Within r2SCAN meta-GGA, La₃AgZn in Cmcm is found to have a magnetic moment of 0.1 μB per atom.
CrZn₄ in I4/m was studied in r2SCAN meta-GGA, where its magnetic moment equals 0.8 μB per atom.
V5O9 in P1 was studied in r2SCAN+U, where its magnetic moment equals 0.5 μB per atom.
Within r2SCAN meta-GGA, ScZr₃Sn₂ in P4̄m2 is found to have a magnetic moment of 0.0 μB per atom.
ordered EuNi₂Ge₀.₅Si₁.₅ in P4mm was studied in r2SCAN meta-GGA, where its magnetic moment equals 0.0 μB per atom.
Within r2SCAN meta-GGA, TiCo₃Zn₂ in Cmmm is found to have a magnetic moment of 0.0 μB per atom.
Within r2SCAN+U, RbNiCr2O8 in P-3 is found to have a magnetic moment of 0.1 μB per atom.
CaSc2 in P4/nmm was studied in r2SCAN meta-GGA, where its magnetic moment equals 0.1 μB per atom.
Rh₃Pt₅ in Cmmm was studied in r2SCAN meta-GGA, where its magnetic moment equals 0.5 μB per atom.
Ti₆Ir₅Ga in C2/m was studied in r2SCAN meta-GGA, where its magnetic moment equals 0.0 μB per atom.
Within r2SCAN+rVV10, GaCr4Te8 in F-43m is found to have a magnetic moment of 0.9 μB per atom.
Within r2SCAN meta-GGA, EuPd₂As₂ in I4/mmm is found to have a magnetic moment of 0.0 μB per atom.
Within r2SCAN meta-GGA, NbFeNi4 in F-43m is found to have a magnetic moment of 0.6 μB per atom.
Within r2SCAN+U+rVV10, BaPb₂MnBr₈ in P2/m is found to have a magnetic moment of 0.0 μB per atom.
Within r2SCAN meta-GGA, L12 NiPt3 in Pm-3m is found to have a magnetic moment of 0.0 μB per atom.
Within r2SCAN meta-GGA, ZrMn₆Sn₆ in P6/mmm is found to have a magnetic moment of 0.0 μB per atom.
Within r2SCAN meta-GGA, Sc₃Zr₂In₄ in C2/m is found to have a magnetic moment of 0.0 μB per atom.
Within r2SCAN+U, Ca₂CrF₆ in P2₁/c is found to have a magnetic moment of 0.4 μB per atom.
Within r2SCAN meta-GGA, Zr₂Cr₃Mn in C2/m is found to have a magnetic moment of 0.0 μB per atom.
Ba₂CuAlF₉ in P2₁ was studied in r2SCAN+U, where its magnetic moment equals 0.1 μB per atom.
Within r2SCAN meta-GGA, Mn₂NbSi in Fm3̄m is found to have a magnetic moment of 1.3 μB per atom.
Y6BeBr10 in P-1 was studied in r2SCAN+rVV10, where its magnetic moment equals 0.0 μB per atom.
Within r2SCAN meta-GGA, Cu₂NiTe₄ in Imma is found to have a magnetic moment of 0.0 μB per atom.
Cs₃AgF₇ in P4/mbm was studied in r2SCAN meta-GGA, where its magnetic moment equals 0.1 μB per atom.